monoclinic K₃SrAm₂O₆ in C2/m by DFT-r2SCAN → Sr-4d N(E_F) per eV per Sr atom 0.009, Am-6d N(E_F) per eV per Am atom 0.011, Am-5f N(E_F) per eV per Am atom 0.37, O-2p N(E_F) per eV per O atom 0.031
hexagonal ScMgCu in P6̄2m by DFT-r2SCAN → Sc-3d N(E_F) per eV per Sc atom 1.44, Cu-3d N(E_F) per eV per Cu atom 0.086
monoclinic SrCu₃Sb₂ in C2/m by DFT-r2SCAN → Sr-4d N(E_F) per eV per Sr atom 0.17, Cu-3d N(E_F) per eV per Cu atom 0.096, Sb-5s N(E_F) per eV per Sb atom 0.026, Sb-5p N(E_F) per eV per Sb atom 0.39
hexagonal MgZrAu in P6̄2m by DFT-r2SCAN → Zr-4d N(E_F) per eV per Zr atom 1.78, Au-5d N(E_F) per eV per Au atom 0.11